DFT results

| Formula | Symmetry | Case | Theory | Remark | A_iso(¹⁷⁷Hf) [MHz] | Axial part (A∥ − A_iso)/2 of the ¹⁷⁷Hf hyperfine tensor [MHz] |
|---|---|---|---|---|---|---|
| monoclinic hafnium(IV) oxide | P21/c | Ta_Hf–Sr_Hf pair, charge -2, spin 1/2, about C1 symmetry, nucleus: Hf with 7 O at 2.05 to 2.23 Å, 3.4 Å from the atom with the most spin | PBEsol on HSE06 geometries | hardly checked against measurements for such a metal; the isotropic part lacks core polarization | 22.7 | -0.42 |
| ordered Hf0.5Zr0.5O2 | Pc | N_O–N_O pair, polar orthorhombic phase, Hf and Zr in alternate (001) planes, charge -1, spin 1/2, on the O site with 2 Hf and 1 Zr at a mean 2.11 Å and the O site with 2 Hf and 2 Zr at a mean 2.19 Å, about C1 symmetry, nucleus: Hf with 1 N at 2.10 Å and 6 O at 2.11 to 2.25 Å, 2.1 Å from the atom with the most spin | HSE06 | this charge is never the stable one; the isotropic part lacks core polarization | -26.0 | 0.73 |
| hafnon (hafnium(IV) silicate) | - | V_O–La_Hf pair, charge +2, spin 1/2, about C1 symmetry, nucleus: Hf with 8 O at 2.04 to 2.29 Å, 2.1 Å from the atom with the most spin | r2SCAN on HSE06 geometries | the defect's images may have set the spin's place; the isotropic part lacks core polarization | -16.1 | -0.55 |